Within hybrid DFT (HSE06), Cu2ZnGa2Se5 (C2) is found to have a cell volume per atom of 22.4 Å³ per atom.